DFT results

compound, space group, case, functional, remark, result
orthorhombic Ti2TaSi6, "C222, orthorhombic", "substitutional vanadium on the tantalum site, 1 out of 4", N12, -, density of states within about 0.4 eV of the Fermi level 0.343 states/eV per atom
D019 Ti3In, "P63/mmc, hexagonal", "Au_In, 1 out of 6", HSE06 hybrid DFT, -, density of states within about 0.4 eV of the Fermi level 0.761 states/eV per atom
orthorhombic ordered Sr0.25Ca0.75Ag, "Pmm2, orthorhombic", "Zn_Ag (next to 2 Ag, 6 Ca and 1 Sr), 1 out of 16", AM05, -, density of states within about 0.4 eV of the Fermi level 0.560 states/eV per atom
D011 NiAl3, -, "Pt_Ni, 1 out of 8", GGA-PBEsol, -, density of states within about 0.4 eV of the Fermi level 0.289 states/eV per atom
cubic SrLaCoH6, "F-43m, cubic", "neutral V_La, periodic cell with 36 atoms", HSEsol, -, density of states within about 0.4 eV of the Fermi level 0.090 states/eV per atom; spin polarisation near the Fermi level 99.94 %; largest spin moment on one atom 0.939 μB
hexagonal Mg14GaSn, "P-6m2, hexagonal", "neutral Mg_i, periodic cell with 32 atoms", GGA-PBEsol, -, density of states within about 0.4 eV of the Fermi level 0.402 states/eV per atom
orthorhombic Ge5Si2C, "Cmm2, orthorhombic", "neutral V_Ge (site 3 of 3), periodic cell with 32 atoms", r2SCAN meta-GGA, -, density of states within about 0.4 eV of the Fermi level 0.224 states/eV per atom
LaAg4, Cmcm, -, HSE06 hybrid DFT, -, density of states within about 0.4 eV of the Fermi level 0.455 states/eV per atom
CaRhZn, C2/m, "Ga substituting for Zn, 1 in 12", r2SCAN meta-GGA, -, density of states within about 0.4 eV of the Fermi level 0.511 states/eV per atom
WPt, Pmma, -, WC, -, density of states within about 0.4 eV of the Fermi level 0.619 states/eV per atom
hexagonal NpIrSn, "P-62m, hexagonal", "Bi_Sn, 1 out of 9", GGA-PBEsol, -, density of states within about 0.4 eV of the Fermi level 2.125 states/eV per atom; spin polarisation near the Fermi level 84.09 %; net spin moment of the cell 30.73 μB; largest spin moment on one atom 3.320 μB
fluorite-type NiSi2, -, -, r2SCAN+rVV10+SOC, -, density of states within about 0.4 eV of the Fermi level 0.282 states/eV per atom
Ti4MnSe8, R-3m, -, DFT-LDA, -, density of states within about 0.4 eV of the Fermi level 0.543 states/eV per atom; spin polarisation near the Fermi level 1.78 %; largest spin moment on one atom 4.300 μB
orthorhombic Ba3Sr2Ca, "Cmmm, orthorhombic", -, r2SCAN meta-GGA, -, density of states within about 0.4 eV of the Fermi level 1.445 states/eV per atom
trigonal Hf6FeGe2, "P31m, trigonal", "neutral V_Hf (14-fold site), periodic cell with 27 atoms", r2SCAN meta-GGA, -, density of states within about 0.4 eV of the Fermi level 0.820 states/eV per atom
monoclinic Au7Ag5, "C2/m, monoclinic", "neutral V_Ag (next to 2 Ag and 10 Au), periodic cell with 36 atoms", HSE06 hybrid DFT, -, density of states within about 0.4 eV of the Fermi level 0.221 states/eV per atom
tetragonal CaZrCu2, "P4/mmm, tetragonal", "neutral V_Cu, periodic cell with 32 atoms", HSE06 hybrid DFT, -, density of states within about 0.4 eV of the Fermi level 0.684 states/eV per atom
tetragonal VPd6Sb, "P4/mmm, tetragonal", -, BEEF-vdW, -, density of states within about 0.4 eV of the Fermi level 0.803 states/eV per atom; spin polarisation near the Fermi level 46.90 %; largest spin moment on one atom 1.580 μB
rhombohedral Y8C3N, "R-3m, rhombohedral", -, SCAN+rVV10, -, density of states within about 0.4 eV of the Fermi level 0.685 states/eV per atom
trigonal Sc6O, "P-31m, trigonal", "neutral V_Sc, periodic cell with 28 atoms", r2SCAN meta-GGA, -, density of states within about 0.4 eV of the Fermi level 1.370 states/eV per atom
tetragonal Mn2CuCoSe4, "P-42m, tetragonal", -, GGA-PBEsol, doubtful, density of states within about 0.4 eV of the Fermi level 0.579 states/eV per atom; spin polarisation near the Fermi level 56.40 %; largest spin moment on one atom 3.538 μB; magnetocrystalline anisotropy (positive for an easy axis) 0.073 meV/atom; magnetocrystalline anisotropy per volume (positive for an easy axis) 0.557 MJ/m³; orbital moment of the most magnetic element 0.019 μB
La2CuCoGe4, Pm, -, DFT-LDA, -, density of states within about 0.4 eV of the Fermi level 0.462 states/eV per atom
hexagonal TiMnGaC, "P-6m2, hexagonal", "N_C, 1 out of 8", r2SCAN meta-GGA, -, density of states within about 0.4 eV of the Fermi level 0.495 states/eV per atom; spin polarisation near the Fermi level 21.58 %; net spin moment of the cell 21.86 μB; largest spin moment on one atom 3.109 μB
Ta5Ni4P4, P-1, "Co substituting for Ni, 1 in 8", HSE06 hybrid DFT, -, density of states within about 0.4 eV of the Fermi level 0.281 states/eV per atom